Simulation summary

Within r²SCAN, an In atom (bonded to 5 O; 2.66 Å from the defect) at interstitial H (charge -1; as a hydroxyl; nearest metals In at 2.3 Å, In at 2.6 Å, In at 2.7 Å, In at 2.9 Å and In at 3.0 Å) in amorphous form of In2O3 (remark: not checked against measurements; a learned potential made the glass; metals trap two of the electrons, and in HSE06 such forms are almost never as stable as charge +1; includes a lasting rearrangement of the glass; without the cell's charged background, about 0.2 eV higher per unit of positive charge; with the core hole its sign may differ) is found to have an initial-state ΔBE(In 1s) vs. the In mean in the defect-free film of 0.46 eV and an initial-state ΔBE(In 1s) vs. the same atom without the defect of 0.11 eV. An In atom (neighbours O at 2.10, 2.10, 2.11, 2.14 and 2.28 Å; nearest metal In at 3.11 Å; 2.84 Å from the defect) at an O vacancy (charge +2; the missing O was bonded to 2 In and 1 Zn; nearest metals Zn at 2.3 Å, In at 2.3 Å, In at 2.8 Å, In at 3.1 Å and In at 3.2 Å) in amorphous InGaZnO_x (In/Ga/Zn molar ratio 2/1/3) was studied in r²SCAN (remark: not checked against measurements; a learned potential made the glass; without the cell's charged background, about 0.2 eV higher per unit of positive charge; with the core hole its sign may differ), where its initial-state ΔBE(In 1s) vs. the In mean in the defect-free film equals 0.38 eV and its initial-state ΔBE(In 1s) vs. the same atom without the defect equals 0.27 eV. Within r²SCAN, an In atom (bonded to 6 O; to 5 O without the defect; 3.82 Å from the defect) at interstitial H (charge -1; as H on metal; nearest metals Ga at 1.8 Å, In at 2.1 Å, In at 2.3 Å, In at 3.0 Å and Ga at 3.3 Å) in amorphous In-Ga oxide (In:Ga = 1:1) (remark: not checked against measurements; a learned potential made the glass; usually not the lowest form at this charge; without the cell's charged background, about 0.2 eV higher per unit of positive charge; with the core hole its sign may differ) is found to have an initial-state ΔBE(In 1s) vs. the In mean in the defect-free film of 0.14 eV and an initial-state ΔBE(In 1s) vs. the same atom without the defect of -0.27 eV. Within r²SCAN, an In atom (bonded to 6 O; 3.12 Å from the defect) at an O vacancy with one H 2.7 Å away (charge -1; as H on metal; the missing O was bonded to 1 In, 1 Ga and 1 Zn; the metals nearest to the vacant site are In at 1.3 Å, Ga at 1.6 Å, Zn at 2.7 Å, In at 3.1 Å and Ga at 3.4 Å) in amorphous InGaZnO4 quenched at 270 K/ps (remark: not checked against measurements; a learned potential made the glass; metals trap two of the electrons, and in HSE06 such forms are almost never as stable as charge +1; without the cell's charged background, about 0.2 eV higher per unit of positive charge; with the core hole its sign may differ) is found to have an initial-state ΔBE(In 1s) vs. the In mean in the defect-free film of 0.34 eV and an initial-state ΔBE(In 1s) vs. the same atom without the defect of 0.32 eV. Within r²SCAN, an In atom (bonded to 6 O; 2.77 Å from the defect) at an O vacancy holding two H (charge 0; as two H on metals; the missing O was bonded to 1 In and 2 Ga; nearest metals Ga at 2.0 Å, Ga at 2.2 Å, In at 2.3 Å, Ga at 2.8 Å and Ga at 3.5 Å) in a-InGaO (In:Ga = 1:2) (remark: not checked against measurements; a learned potential made the glass; with the core hole its sign may differ) is found to have an initial-state ΔBE(In 1s) vs. the In mean in the defect-free film of 0.01 eV and an initial-state ΔBE(In 1s) vs. the same atom without the defect of 0.03 eV. Within r²SCAN, an In atom (bonded to 6 O; 3.30 Å from the defect) at interstitial H (charge -1; as a hydroxyl; nearest metals Ga at 2.5 Å, In at 2.5 Å, In at 2.9 Å, In at 2.9 Å and Ga at 2.9 Å) in a-InGaO (In:Ga = 2:1) (remark: not checked against measurements; a learned potential made the glass; metals trap two of the electrons, and in HSE06 such forms are almost never as stable as charge +1; includes a lasting rearrangement of the glass; without the cell's charged background, about 0.2 eV higher per unit of positive charge; with the core hole its sign may differ) is found to have an initial-state ΔBE(In 1s) vs. the In mean in the defect-free film of 0.45 eV and an initial-state ΔBE(In 1s) vs. the same atom without the defect of 0.23 eV. An In atom (bonded to 5 O; 3.16 Å from the defect) at interstitial H (charge +1; as a hydroxyl; nearest metals Zn at 2.5 Å, Zn at 2.5 Å, Ga at 2.5 Å, In at 2.7 Å and In at 3.2 Å) in amorphous InGaZnO_x (In/Ga/Zn molar ratio 2/1/2) was studied in r²SCAN (remark: not checked against measurements; a learned potential made the glass; without the cell's charged background, about 0.2 eV higher per unit of positive charge; with the core hole its sign may differ), where its initial-state ΔBE(In 1s) vs. the In mean in the defect-free film equals 0.57 eV and its initial-state ΔBE(In 1s) vs. the same atom without the defect equals 0.10 eV. An In atom (bonded to 6 O; to 5 O without the defect; 2.72 Å from the defect) at an O vacancy holding two H (charge +2; as one H on metal and a hydroxyl; the missing O was bonded to 2 In and 1 Ga; nearest metals In at 2.0 Å, In at 2.1 Å, Ga at 2.8 Å, Ga at 3.0 Å and Ga at 3.4 Å) in amorphous InGaZnO_x (In/Ga/Zn molar ratio 3/2/1) was studied in r²SCAN (remark: not checked against measurements; a learned potential made the glass; without the cell's charged background, about 0.2 eV higher per unit of positive charge; with the core hole its sign may differ), where its initial-state ΔBE(In 1s) vs. the In mean in the defect-free film equals 0.14 eV and its initial-state ΔBE(In 1s) vs. the same atom without the defect equals 0.15 eV. An In atom (bonded to 5 O; 3.00 Å from the defect) at interstitial H (charge -1; as H on metal; nearest metals In at 1.8 Å, In at 2.3 Å, In at 2.7 Å, In at 3.0 Å and Ga at 3.2 Å) in amorphous In-Ga-Zn oxide (In:Ga:Zn = 3:1:1) was studied in r²SCAN (remark: not checked against measurements; a learned potential made the glass; usually not the lowest form at this charge; without the cell's charged background, about 0.2 eV higher per unit of positive charge; with the core hole its sign may differ), where its initial-state ΔBE(In 1s) vs. the In mean in the defect-free film equals -0.10 eV and its initial-state ΔBE(In 1s) vs. the same atom without the defect equals -0.17 eV. Within r²SCAN, an In atom (bonded to 6 O; 3.61 Å from the defect) at interstitial H (charge +1; as a hydroxyl; nearest metals Zn at 2.6 Å, In at 2.6 Å, In at 2.7 Å, In at 2.7 Å and In at 2.8 Å) in amorphous In-Ga-Zn oxide (In:Ga:Zn = 5:1:3) (remark: not checked against measurements; a learned potential made the glass; without the cell's charged background, about 0.2 eV higher per unit of positive charge; with the core hole its sign may differ) is found to have an initial-state ΔBE(In 1s) vs. the In mean in the defect-free film of 0.03 eV and an initial-state ΔBE(In 1s) vs. the same atom without the defect of -0.07 eV. An In atom (bonded to 5 O; 3.21 Å from the defect) at interstitial H (charge -1; as H on metal; nearest metals In at 1.8 Å, In at 1.9 Å, In at 2.9 Å, In at 3.2 Å and In at 3.3 Å) in a-InGaO (In:Ga = 3:1) was studied in r²SCAN (remark: not checked against measurements; a learned potential made the glass; usually not the lowest form at this charge; without the cell's charged background, about 0.2 eV higher per unit of positive charge; with the core hole its sign may differ), where its initial-state ΔBE(In 1s) vs. the In mean in the defect-free film equals -0.33 eV and its initial-state ΔBE(In 1s) vs. the same atom without the defect equals -0.01 eV. An In atom (bonded to 6 O; 3.73 Å from the defect) at an O vacancy (charge +2; the missing O was bonded to 1 In and 2 Zn; nearest metals Zn at 2.0 Å, In at 2.0 Å, Zn at 2.1 Å, Ga at 3.5 Å and In at 3.7 Å) in amorphous In-Ga-Zn oxide (In:Ga:Zn = 1:2:1) was studied in r²SCAN (remark: not checked against measurements; a learned potential made the glass; includes a lasting rearrangement of the glass; without the cell's charged background, about 0.2 eV higher per unit of positive charge; with the core hole its sign may differ), where its initial-state ΔBE(In 1s) vs. the In mean in the defect-free film equals 0.03 eV and its initial-state ΔBE(In 1s) vs. the same atom without the defect equals 0.46 eV. Within r²SCAN, an In atom (bonded to 6 O; 3.82 Å from the defect) at an O vacancy (charge +2; the missing O was bonded to 3 In and 1 Zn; nearest metals In at 2.0 Å, Zn at 2.4 Å, In at 2.5 Å, In at 2.6 Å and Zn at 3.2 Å) in a-InZnO (In:Zn = 2:1) (remark: not checked against measurements; a learned potential made the glass; without the cell's charged background, about 0.2 eV higher per unit of positive charge; with the core hole its sign may differ) is found to have an initial-state ΔBE(In 1s) vs. the In mean in the defect-free film of -0.22 eV and an initial-state ΔBE(In 1s) vs. the same atom without the defect of 0.06 eV. Within r²SCAN, an In atom (neighbours O at 2.11, 2.12, 2.16, 2.19 and 2.20 Å; nearest metal Ga at 3.18 Å) in a-InGaO (In:Ga = 1:5) (melt-quench model no. 7, without defects) (remark: not checked against measurements; a learned potential made the glass) is found to have an initial-state ΔBE(In 1s) vs. the In mean in the defect-free film of -0.09 eV. An In atom (bonded to 6 O; to 7 O without the defect; 2.38 Å from the defect) at an O vacancy (charge +2; the missing O was bonded to 2 In and 1 Ga; nearest metals Ga at 1.3 Å, In at 2.4 Å, In at 2.5 Å, Zn at 2.9 Å and In at 3.3 Å) in amorphous InGaZnO_x (In/Ga/Zn molar ratio 10/1/1) was studied in r²SCAN (remark: not checked against measurements; a learned potential made the glass; includes a lasting rearrangement of the glass; without the cell's charged background, about 0.2 eV higher per unit of positive charge; with the core hole its sign may differ), where its initial-state ΔBE(In 1s) vs. the In mean in the defect-free film equals 0.03 eV and its initial-state ΔBE(In 1s) vs. the same atom without the defect equals 0.20 eV. Within r²SCAN, an In atom (bonded to 5 O; 3.10 Å from the defect) at interstitial H (charge -1; as H on metal; nearest metals Ga at 1.7 Å, Zn at 2.2 Å, In at 2.2 Å, Zn at 2.8 Å and In at 3.1 Å) in amorphous InGaZnO_x (In/Ga/Zn molar ratio 1/1/2) (remark: not checked against measurements; a learned potential made the glass; usually not the lowest form at this charge; without the cell's charged background, about 0.2 eV higher per unit of positive charge; with the core hole its sign may differ) is found to have an initial-state ΔBE(In 1s) vs. the In mean in the defect-free film of -0.06 eV and an initial-state ΔBE(In 1s) vs. the same atom without the defect of 0.07 eV. An In atom (bonded to 5 O and 1 H; to 6 O without the defect; 2.01 Å from the defect) at an O vacancy holding one H (charge +1; as H on metal; the missing O was bonded to 4 In; nearest metals In at 2.1 Å, In at 2.3 Å, In at 2.5 Å, In at 2.6 Å and Ga at 3.3 Å) in amorphous InGaZnO_x (In/Ga/Zn molar ratio 4/1/1) was studied in r²SCAN (remark: not checked against measurements; a learned potential made the glass; without the cell's charged background, about 0.2 eV higher per unit of positive charge; with the core hole its sign may differ), where its initial-state ΔBE(In 1s) vs. the In mean in the defect-free film equals 0.57 eV and its initial-state ΔBE(In 1s) vs. the same atom without the defect equals 0.37 eV. Within r²SCAN, an In atom (bonded to 6 O; 3.06 Å from the defect) at interstitial H (charge +1; as a hydroxyl; nearest metals Ga at 2.5 Å, Zn at 2.6 Å, Zn at 2.8 Å, In at 2.9 Å and In at 2.9 Å) in amorphous InGaZnO_x (In/Ga/Zn molar ratio 2/3/1) (remark: not checked against measurements; a learned potential made the glass; without the cell's charged background, about 0.2 eV higher per unit of positive charge; with the core hole its sign may differ) is found to have an initial-state ΔBE(In 1s) vs. the In mean in the defect-free film of 0.55 eV and an initial-state ΔBE(In 1s) vs. the same atom without the defect of 0.06 eV. An In atom (bonded to 5 O and 1 H; to 6 O without the defect; 1.99 Å from the defect) at interstitial H (charge -1; as H on metal; nearest metals In at 1.9 Å, In at 2.0 Å, In at 2.9 Å, In at 3.1 Å and In at 3.3 Å) in a-InZnO (In:Zn = 5:1) was studied in r²SCAN (remark: not checked against measurements; a learned potential made the glass; usually not the lowest form at this charge; includes a lasting rearrangement of the glass; without the cell's charged background, about 0.2 eV higher per unit of positive charge; with the core hole its sign may differ), where its initial-state ΔBE(In 1s) vs. the In mean in the defect-free film equals -0.31 eV and its initial-state ΔBE(In 1s) vs. the same atom without the defect equals -0.02 eV. An In atom (neighbours O at 2.09, 2.15, 2.19, 2.19 and 2.30 Å; H at 1.83 Å; nearest metal Ga at 3.00 Å; 1.83 Å from the defect) at an O vacancy holding two H (charge 0; as two H on metals; the missing O was bonded to 1 In, 1 Ga and 2 Zn; nearest metals Zn at 1.9 Å, Zn at 2.0 Å, In at 2.2 Å, Ga at 2.3 Å and Ga at 3.6 Å) in amorphous InGaZnO_x (In/Ga/Zn molar ratio 1/4/1) was studied in r²SCAN (remark: not checked against measurements; a learned potential made the glass; includes a lasting rearrangement of the glass; with the core hole its sign may differ), where its initial-state ΔBE(In 1s) vs. the In mean in the defect-free film equals 0.11 eV and its initial-state ΔBE(In 1s) vs. the same atom without the defect equals -0.19 eV. An In atom (bonded to 5 O; 2.83 Å from the defect) at an O vacancy holding two H (charge 0; as two H on metals; the missing O was bonded to 2 In and 2 Zn; nearest metals Zn at 2.1 Å, Zn at 2.1 Å, In at 2.2 Å, In at 2.8 Å and Zn at 3.2 Å) in amorphous In-Zn oxide (In:Zn = 1:5) was studied in r²SCAN (remark: not checked against measurements; a learned potential made the glass; with the core hole its sign may differ), where its initial-state ΔBE(In 1s) vs. the In mean in the defect-free film equals 0.47 eV and its initial-state ΔBE(In 1s) vs. the same atom without the defect equals 0.16 eV. An In atom (bonded to 6 O; 3.05 Å from the defect) at interstitial H (charge -1; as a hydroxyl; nearest metals In at 2.4 Å, In at 2.5 Å, Zn at 2.6 Å, Zn at 2.8 Å and In at 3.0 Å) in a-InZnO (In:Zn = 1:3) was studied in r²SCAN (remark: not checked against measurements; a learned potential made the glass; it may ionize in a larger cell; metals trap two of the electrons, and in HSE06 such forms are almost never as stable as charge +1; without the cell's charged background, about 0.2 eV higher per unit of positive charge; with the core hole its sign may differ), where its initial-state ΔBE(In 1s) vs. the In mean in the defect-free film equals -0.73 eV and its initial-state ΔBE(In 1s) vs. the same atom without the defect equals -0.03 eV. Within r²SCAN, an In atom (bonded to 6 O; 3.68 Å from the defect) at an O vacancy (charge 0; the missing O was bonded to 1 In and 3 Zn; nearest metals Zn at 1.6 Å, In at 1.6 Å, Zn at 2.2 Å, Zn at 2.8 Å and In at 3.3 Å) in a-InZnO (In:Zn = 1:2) (remark: not checked against measurements; a learned potential made the glass; it may ionize in a larger cell; with the core hole its sign may differ) is found to have an initial-state ΔBE(In 1s) vs. the In mean in the defect-free film of -0.37 eV and an initial-state ΔBE(In 1s) vs. the same atom without the defect of -0.17 eV. Within r²SCAN, an In atom (bonded to 5 O; 2.82 Å from the defect) at interstitial H (charge -1; as a hydroxyl; nearest metals In at 2.4 Å, Ga at 2.5 Å, In at 2.8 Å, In at 2.8 Å and In at 3.2 Å) in amorphous In-Ga-Zn oxide (In:Ga:Zn = 2:1:1) (remark: not checked against measurements; a learned potential made the glass; it may ionize in a larger cell; metals trap two of the electrons, and in HSE06 such forms are almost never as stable as charge +1; includes a lasting rearrangement of the glass; without the cell's charged background, about 0.2 eV higher per unit of positive charge; with the core hole its sign may differ) is found to have an initial-state ΔBE(In 1s) vs. the In mean in the defect-free film of 0.30 eV and an initial-state ΔBE(In 1s) vs. the same atom without the defect of 0.08 eV. An In atom (bonded to 6 O; 2.72 Å from the defect) at an O vacancy (charge +2; the missing O was bonded to 1 In, 2 Ga and 1 Zn; nearest metals In at 2.0 Å, Ga at 2.3 Å, Zn at 2.4 Å, Ga at 2.4 Å and In at 2.7 Å) in amorphous InGaZnO_x (In/Ga/Zn molar ratio 1/3/2) was studied in r²SCAN (remark: not checked against measurements; a learned potential made the glass; includes a lasting rearrangement of the glass; without the cell's charged background, about 0.2 eV higher per unit of positive charge; with the core hole its sign may differ), where its initial-state ΔBE(In 1s) vs. the In mean in the defect-free film equals 0.27 eV and its initial-state ΔBE(In 1s) vs. the same atom without the defect equals 0.23 eV. Within r²SCAN, an In atom (bonded to 6 O; 3.69 Å from the defect) at interstitial H (charge -1; as H on metal; nearest metals In at 1.9 Å, In at 2.0 Å, Zn at 2.3 Å, Zn at 2.8 Å and In at 3.2 Å) in amorphous InGaZnO_x (In/Ga/Zn molar ratio 3/1/2) (remark: not checked against measurements; a learned potential made the glass; usually not the lowest form at this charge; without the cell's charged background, about 0.2 eV higher per unit of positive charge; with the core hole its sign may differ) is found to have an initial-state ΔBE(In 1s) vs. the In mean in the defect-free film of -0.20 eV and an initial-state ΔBE(In 1s) vs. the same atom without the defect of -0.09 eV. Within r²SCAN, an In atom (bonded to 5 O; 3.12 Å from the defect) at an O vacancy with one H 4.1 Å away (charge -1; as H on metal; the missing O was bonded to 2 In and 2 Zn; the metals nearest to the vacant site are Zn at 1.6 Å, In at 1.8 Å, In at 2.5 Å, In at 3.1 Å and Zn at 3.3 Å) in a-InZnO (In:Zn = 1:1) (remark: not checked against measurements; a learned potential made the glass; metals trap two of the electrons, and in HSE06 such forms are almost never as stable as charge +1; without the cell's charged background, about 0.2 eV higher per unit of positive charge; with the core hole its sign may differ) is found to have an initial-state ΔBE(In 1s) vs. the In mean in the defect-free film of 0.19 eV and an initial-state ΔBE(In 1s) vs. the same atom without the defect of 0.04 eV.